SrCa3Al4O10 (P1)
functional: hybrid DFT (HSE06)
remark: doubtful: the cell and its end members may not have kept one structure
formation energy referenced to the Ima2 phases of Ca2Al2O5 and Sr2Al2O5: 3.304 meV atom⁻¹